Computed values

Q: What does HSE06 give for a substitutional aluminum atom in rhombohedral Sb (1 in every 32 substituted)?
A: The near-Fermi-level density of states (DOS, window half-width ≈ 0.4 eV) is 0.160 states/eV per atom.

Q: What does HSE06 give for Zn substituting for Co (site 2 of 3) in La2Co5B4 (Fmmm) (1 in 15)?
A: The near-Fermi-level density of states (DOS, window half-width ≈ 0.4 eV) is 0.251 states/eV per atom.

Task: estimate the HSEsol result for a neutral Al vacancy (4-fold site) in SrAl3Si (I4mm) (45-atom cell).
Answer: near-Fermi-level density of states (DOS, window half-width ≈ 0.4 eV) 0.294 states/eV per atom

Q: What does r2SCAN give for Sb substituting for Ru in Ti4RuAlN2 (P-6m2) (1 in 4)?
A: The near-Fermi-level density of states (DOS, window half-width ≈ 0.4 eV) is 0.491 states/eV per atom.

Q: What does PBEsol give for Sc₃AlO (Pmmm, #47)?
A: The near-Fermi-level density of states (DOS, window half-width ≈ 0.4 eV) is 0.599 states/eV per atom, the Hill-averaged shear modulus GH is 51.38 GPa, the Young's modulus (Voigt–Reuss–Hill average) is 131.1 GPa, the Poisson's ratio from the Hill-averaged bulk and shear moduli is 0.276, the longitudinal sound speed in the polycrystalline material is 6.854 km s⁻¹ and the speed of sound (shear waves, polycrystal) is 3.813 km s⁻¹.

Task: estimate the HSE06 result for an indium-on-tin substitution in CaLa₂CSn (P2/m, #10) (1 in every 6 substituted).
Answer: near-Fermi-level density of states (DOS, window half-width ≈ 0.4 eV) 0.363 states/eV per atom

Task: estimate the rVV10 result for a tellurium-on-selenium substitution (site 2 of 3) in HfSe₃ (P2₁/m, #11) (1 in every 24 substituted) (remark: doubtful: the average over energy may be far from the value at the Fermi level itself, and can even change the other way).
Answer: near-Fermi-level density of states (DOS, window half-width ≈ 0.4 eV) 0.149 states/eV per atom

Q: What does HSE06 give for Ag substituting for Ir (site 2 of 2) in MoIr2 (Pnma) (1 in 16)?
A: The near-Fermi-level density of states (DOS, window half-width ≈ 0.4 eV) is 0.449 states/eV per atom.

Q: What does r2SCAN give for Zn substituting for Pt in PtNiAl2 (I-4m2) (1 in 9)?
A: The near-Fermi-level density of states (DOS, window half-width ≈ 0.4 eV) is 0.220 states/eV per atom.

Task: estimate the r2SCAN result for a tin-on-gallium substitution in Nb₂GaC MAX phase (1 in every 8 substituted).
Answer: near-Fermi-level density of states (DOS, window half-width ≈ 0.4 eV) 0.399 states/eV per atom

Task: estimate the HSE06 result for OsRuFe₂P₄ (Pm, #6).
Answer: near-Fermi-level density of states (DOS, window half-width ≈ 0.4 eV) 0.149 states/eV per atom, degree of spin polarisation around EF -10.57 % and maximum atom-resolved spin moment 1.134 μB

Task: estimate the SCAN+rVV10 result for Pb substituting for Sn in Cu2SnTe3 (Cm) (1 in 5).
Answer: near-Fermi-level density of states (DOS, window half-width ≈ 0.4 eV) 0.249 states/eV per atom